| Formula | Symmetry | Method | Atomic volume [Å³/atom] |
|---|---|---|---|
| ordered CsNa₀.₅Li₀.₅ZnSe₂ | C222 | HSE06 hybrid DFT | 28 |